Simulation summary

At the PBE0-D3(BJ) on r²SCAN+rVV10 geometries level, one triplet O2 molecule in amorphous Zr2Al2O7 (at one cell's bottleneck, centred 1.18 Å from the nearest atom of the undisturbed glass, closest contact O to Al 1.89 Å) (remark: not checked against measurements; a learned potential made the glass; bonds of the glass change; the search can miss sites where the gas takes an electron or reacts; for the intact gas, which may also react with the glass; the gas is partly an ion, which semilocal DFT favours; some of the gas's spin passes to the glass; a lower path may be missing) shows an Ea for permeation (highest transition state on the easiest route through the glass vs. the free gas) of 5.52 eV and an overall diffusion barrier along the optimal minimum-energy path (MEP) through the glass, referenced to the lowest-energy site of 3.71 eV.

At the PBE0-D3(BJ) on r²SCAN+rVV10 geometries level, one NO molecule in amorphous SiO2 containing one OH for every six silicon atoms (simulated as Si36O75H6) (remark: not checked against measurements; the glass is a bond-switching model; the search can miss sites where the gas takes an electron or reacts; in some cells the top is approximate, as no saddle converged, or what the saddle joins is unconfirmed) shows a median of ETS − E_gas for permeation over 5 cells (TS: highest point of the easiest path through the glass, gas: free-gas reference state) of 0.63 eV and an activation energy for diffusion, from the most stable site to the top of the easiest path through the glass (median of 5 cells) of 0.89 eV.

According to rev-vdW-DF2 on r²SCAN+rVV10 geometries, one triplet O2 molecule in amorphous La2Si2O7 network (at one cell's bottleneck, in a ring of 2 La, 2 Si and 4 O atoms, centred 2 Å from the nearest atom of the undisturbed glass, closest contact O to O 2.37 Å) (remark: not checked against measurements; a learned potential made the glass; bonds of the glass change; the search can miss sites where the gas takes an electron or reacts; a lower path may be missing) has an Ea for permeation (highest transition state on the easiest route through the glass vs. the free gas) of 1.80 eV and an overall diffusion barrier along the optimal minimum-energy path (MEP) through the glass, referenced to the lowest-energy site of 1.66 eV.

At the rev-vdW-DF2 on r²SCAN+rVV10 geometries level, one H2O molecule in amorphous GeSe (at one cell's bottleneck, centred 1.66 Å from the nearest atom of the undisturbed glass, closest contact H to Se 2.19 Å) (remark: not checked against measurements; a learned potential made the glass; a lower path may be missing) shows an Ea for permeation (highest transition state on the easiest route through the glass vs. the free gas) of 0.78 eV and an overall diffusion barrier along the optimal minimum-energy path (MEP) through the glass, referenced to the lowest-energy site of 1.24 eV.

According to r²SCAN+rVV10, one CO molecule in amorphous GeSe2 (at one cell's bottleneck, centred 2.15 Å from the nearest atom of the undisturbed glass, closest contact C to Se 3.03 Å) (remark: not checked against measurements; a learned potential made the glass) has an Ea for permeation (highest transition state on the easiest route through the glass vs. the free gas) of 0.41 eV, an overall diffusion barrier along the optimal minimum-energy path (MEP) through the glass, referenced to the lowest-energy site of 0.68 eV and a ZPVE contribution to the permeation energy barrier of 0.03 eV.

At the r²SCAN+rVV10 level, one CO2 molecule in amorphous As2Se3 network (remark: not checked against measurements; a learned potential made the glass; in some cells a lower path may be missing, or the top is approximate, as no saddle converged) shows a median of ETS − E_gas for permeation over 5 cells (TS: highest point of the easiest path through the glass, gas: free-gas reference state) of 0.90 eV, an activation energy for permeation with ZPE correction (peak of the most favourable route through the glass, measured from the free gas, median across 5 cells) of 0.92 eV, an activation energy for diffusion, from the most stable site to the top of the easiest path through the glass (median of 5 cells) of 1.14 eV and a ZPE-corrected diffusion barrier (highest point on the lowest-barrier path through the glass, relative to the most stable site, median of 5 cells) of 1.13 eV.

According to PBE0-D3(BJ) on r²SCAN+rVV10 geometries, one HF molecule in amorphous GeO2 network (one amorphous cell, at the diffusion path's bottleneck, nearest atom 1.33 Å from its center in the gas-free matrix, minimum penetrant–matrix distance H–O 1.31 Å) (remark: not checked against measurements; a learned potential made the glass; the gas reacts beyond the saddle; one of the path's saddles is unconfirmed, so the barrier may be too low) has an Ea for permeation (highest transition state on the easiest route through the glass vs. the free gas) of 0.36 eV and an overall diffusion barrier along the optimal minimum-energy path (MEP) through the glass, referenced to the lowest-energy site of 0.86 eV.

According to r²SCAN+rVV10, one HCl molecule in amorphous GeS2 network (remark: not checked against measurements; a learned potential made the glass; for the intact gas, which may also react with the glass; may be too low, as a cell with no path isn't counted; in some cells the top is approximate, as no saddle converged) has a median of ETS − E_gas for permeation over 4 cells (TS: highest point of the easiest path through the glass, gas: free-gas reference state) of 0.36 eV, an activation energy for permeation with ZPE correction (peak of the most favourable route through the glass, measured from the free gas, median across 4 cells) of 0.41 eV, an activation energy for diffusion, from the most stable site to the top of the easiest path through the glass (median of 4 cells) of 0.77 eV and a ZPE-corrected diffusion barrier (highest point on the lowest-barrier path through the glass, relative to the most stable site, median of 4 cells) of 0.78 eV.

At the r²SCAN+rVV10 level, one triplet O2 molecule in amorphous Y2O3 (at one cell's bottleneck, centred 1.78 Å from the nearest atom of the undisturbed glass, closest contact O to O 2.12 Å) (remark: not checked against measurements; a learned potential made the glass; bonds of the glass change; the search can miss sites where the gas takes an electron or reacts; for the intact gas, which may also react with the glass; the gas reacts beyond the saddle; the gas is partly an ion, which semilocal DFT favours; some of the gas's spin passes to the glass; a lower path may be missing; the top is approximate, as no saddle converged) shows an Ea for permeation (highest transition state on the easiest route through the glass vs. the free gas) of 2.92 eV and a ZPVE contribution to the permeation energy barrier of 0.04 eV.

At the rev-vdW-DF2 on r²SCAN+rVV10 geometries level, one NO molecule in amorphous TiSi2O6 network (remark: not checked against measurements; a learned potential made the glass; the search can miss sites where the gas takes an electron or reacts; in some cells the top is approximate, as no saddle converged) shows a median of ETS − E_gas for permeation over 5 cells (TS: highest point of the easiest path through the glass, gas: free-gas reference state) of 0.82 eV.

At the r²SCAN+rVV10 level, one HF molecule in amorphous Si40O70 (SiOₓ, x = 1.75) (at one cell's bottleneck, in a ring of 8 Si and 7 O atoms, centred 2.09 Å from the nearest atom of the undisturbed glass, closest contact H to O 1.57 Å) (remark: not checked against measurements; the glass is a bond-switching model; one of the path's saddles is unconfirmed, so the barrier may be too low) shows an Ea for permeation (highest transition state on the easiest route through the glass vs. the free gas) of 0.16 eV, an overall diffusion barrier along the optimal minimum-energy path (MEP) through the glass, referenced to the lowest-energy site of 0.73 eV and a ZPVE contribution to the permeation energy barrier of 0.08 eV.

According to rev-vdW-DF2 on r²SCAN+rVV10 geometries, one Kr atom in amorphous Ta2O5 network (at one cell's bottleneck, in a ring of 8 Ta and 8 O atoms, centred 1.63 Å from the nearest atom of the undisturbed glass, closest contact Kr to O 2.58 Å) (remark: not checked against measurements; a learned potential made the glass; bonds of the glass change) has an Ea for permeation (highest transition state on the easiest route through the glass vs. the free gas) of 3.87 eV and an overall diffusion barrier along the optimal minimum-energy path (MEP) through the glass, referenced to the lowest-energy site of 3.29 eV.

At the r²SCAN+rVV10 level, one Cl2 molecule in regular-density glassy SiO2 (structure created by bond switching) (at one cell's bottleneck, in a ring of 8 Si and 8 O atoms, centred 2.34 Å from the nearest atom of the undisturbed glass, closest contact Cl to O 2.75 Å) (remark: not checked against measurements; the glass is a bond-switching model) shows an Ea for permeation (highest transition state on the easiest route through the glass vs. the free gas) of 0.60 eV, an overall diffusion barrier along the optimal minimum-energy path (MEP) through the glass, referenced to the lowest-energy site of 1.09 eV and a ZPVE contribution to the permeation energy barrier of 0.04 eV.

According to r²SCAN on r²SCAN+rVV10 geometries, one Ar atom in amorphous Si44O66 (SiOₓ, x = 1.5) (remark: not checked against measurements; the glass is a bond-switching model; in some cells the top is approximate, as no saddle converged) has a median of ETS − E_gas for permeation over 5 cells (TS: highest point of the easiest path through the glass, gas: free-gas reference state) of 1.51 eV and an activation energy for diffusion, from the most stable site to the top of the easiest path through the glass (median of 5 cells) of 1.55 eV.

According to rev-vdW-DF2 on r²SCAN+rVV10 geometries, one CH4 molecule in hydrogenated amorphous silicon carbonitride (SiCN:H) with 21% H (modelled as Si46N32C26H28) (at one cell's bottleneck, in a ring of 9 Si, 4 C and 5 N atoms, centred 1.18 Å from the nearest atom of the undisturbed glass, closest contact H to H 1.65 Å) (remark: not checked against measurements; the glass is a bond-switching model; for the intact gas, which may also react with the glass) has an Ea for permeation (highest transition state on the easiest route through the glass vs. the free gas) of 3.05 eV and an overall diffusion barrier along the optimal minimum-energy path (MEP) through the glass, referenced to the lowest-energy site of 2.75 eV.

At the r²SCAN+rVV10 level, one Ne atom in amorphous ZnSnO3 (at one cell's bottleneck, in a ring of 2 Sn, 4 Zn and 6 O atoms, centred 1.44 Å from the nearest atom of the undisturbed glass, closest contact Ne to O 2.18 Å) (remark: not checked against measurements; a learned potential made the glass; bonds of the glass change) shows an Ea for permeation (highest transition state on the easiest route through the glass vs. the free gas) of 2.55 eV and a ZPVE contribution to the permeation energy barrier of 0.04 eV.